DFT results

Formula	Case	Functional	Centre-of-mass height above the mid-plane of the sheet [Å]	Centre-of-mass distance from the centre of the defect measured parallel to the sheet [Å]	Acute angle between the molecule's axis and the sheet's normal [degrees]	Molecular Bader charge [e]	Minimum N(molecule)–H(membrane) separation [Å]	Minimum N(molecule)–C(membrane) separation [Å]
N₂/porous graphene (one molecule, free-standing sheet, fused two-ring C10 unit removed, 8 rim atoms with one H each)	at its physisorption site	r2SCAN+rVV10	2.18	0.06	86	-0.01	2.90	3.65